Simulation summary

* intermetallic Mn₃PtCu₂Al₆ in #10, 4.5 GPa: PBE DOS near E_F (about ±0.4 eV) 0.445 states/eV per atom, spin polarisation in the vicinity of the Fermi level -20.93 %, largest atomic spin magnetic moment 2.102 μ_B
* SnSi₂Ge₃ in #119, (001)-plane biaxial strain: -0.75%: PBE min. optical phonon freq. at Γ (imag. as negative) 62.13 1/cm
* Mg₂Sb₃AsO₁₂ in #35: MACE-MPA-0 (machine-learned potential) ΔE_f -1.86 eV per atom
* TiRuO3 in R3c: PBE lattice parameter along the a axis 4.875 angstrom, c-axis lattice parameter 15.17 angstrom, volumetric mass density 6.285 g/cm^3, average nearest-neighbour interatomic distance 1.981 angstrom